{"compound": "W4SiC3", "space_group": "Fmm2", "method": "r²SCAN", "calculated band gap [eV]": 0.00}
{"compound": "Li2AcBSeS3", "space_group": "Cm", "method": "HSE", "calculated band gap [eV]": 2.64}
{"compound": "Sr2LaTaO6", "space_group": "C2/m", "method": "HSE12", "calculated band gap [eV]": 5.59}
{"compound": "MgPbF6", "space_group": "R-3", "method": "QSGW", "calculated band gap [eV]": 9.13}
{"compound": "Sc3Ir2Zn", "space_group": "P4/mmm", "method": "LAK", "calculated band gap [eV]": 0.00}
{"compound": "TaTiN2", "space_group": "Cmc2_1", "system": "on the lattice of TaWN2", "method": "r²SCAN+SOC", "calculated band gap [eV]": 0.00}
{"compound": "Pd5Pt3Si4", "space_group": "I-42m", "method": "TPSS", "calculated band gap [eV]": 0.00}
{"compound": "LaScIn", "space_group": "P4/nmm", "method": "HSE", "calculated band gap [eV]": 0.00}
{"compound": "BaSrZnF6", "space_group": "Imm2", "method": "HSE", "calculated band gap [eV]": 7.02}
{"compound": "ordered Al0.75Ga0.25O", "space_group": "P1", "system": "+2.4% uniaxial strain along [001]", "method": "evGW@r²SCAN", "calculated band gap [eV]": 4.75}
{"compound": "HfTeH2", "space_group": "Pmn2_1", "method": "GGA-PBEsol", "calculated band gap [eV]": 0.00}
{"compound": "rocksalt hafnium carbide", "system": "+2% biaxial strain in the (111) plane", "method": "GW (G₀W₀@PBE)", "calculated band gap [eV]": 0.00}
{"compound": "ordered MnS0.75Te0.25", "space_group": "Cm", "method": "HSE", "remark": "not the ground state", "calculated band gap [eV]": 1.46}
{"compound": "Zn2C", "space_group": "P6_3/mmc", "system": "on the lattice of Al2C", "method": "WC", "calculated band gap [eV]": 0.00}
{"compound": "Ta2MoGa", "space_group": "P4/mmm", "method": "optB88-vdW", "calculated band gap [eV]": 0.00}
{"compound": "CdZn2Se3", "space_group": "Imm2", "system": "at 4 GPa", "method": "mBJ", "calculated band gap [eV]": 2.51}
{"compound": "FrCsAt2", "space_group": "P4/mmm", "system": "+0.8% biaxial strain in the (001) plane", "method": "optB86b-vdW", "calculated band gap [eV]": 2.72}
{"compound": "SnBr4 (tin tetrabromide)", "space_group": "P-43m", "system": "on the lattice of SnCl4", "method": "LDA+SOC", "calculated band gap [eV]": 1.46}
{"compound": "AgInSSe", "space_group": "I212121", "method": "CAM-B3LYP", "calculated band gap [eV]": 3.69}
{"compound": "LiSb3O4Cl2", "space_group": "Amm2", "system": "+2% biaxial strain in the (100) plane", "method": "r²SCAN", "calculated band gap [eV]": 2.35}
{"compound": "BaSI", "space_group": "C2/m", "method": "r²SCANh", "calculated band gap [eV]": 2.35}
{"compound": "Hf3SnO8", "space_group": "I-42m", "method": "DFT-LDA", "calculated band gap [eV]": 3.67}
{"compound": "Nb (niobium)", "space_group": "Im-3m", "system": "+2% biaxial strain in the (001) plane, other dimensions held", "method": "HSE", "calculated band gap [eV]": 0.00, "experiment": "unstrained Nb (Im-3m): band gap 0 eV (a metal, no gap)"}
{"compound": "ordered In0.75Al0.25As", "space_group": "Amm2", "method": "HSE", "calculated band gap [eV]": 0.84}